compound, space group, case, functional, result
In3AlP2Sb2, Cm, -, DFT-PBEsol, calculated energy band gap 0.00 eV
trigonal Pt2Al3, P-3m1, uniaxial strain ε = +2% along [11-20], DFT-HSE06, "near-Fermi-level density of states (DOS, window half-width ≈ 0.2 eV) 0.152 states/eV per atom"
tetragonal Cu5In4, I4/mmm, -, DFT-PBEsol, calculated energy band gap 0.00 eV
In4Ga2Te3Se3, P3m1, +2.4% biaxial strain in the (0001) plane, PET-MAD-S 1.6+D3(BJ) (machine-learned potential), ΔE vs. the undeformed cell 8.295 meV per atom; mean in-plane normal stress in the tension-positive convention 1.739 GPa